Within r2SCAN meta-GGA, a (1 0 0)-oriented SrCuGaN surface (P4/nmm) (7.5 Å thick) is found to have a surface energy of 1.00 J/m2.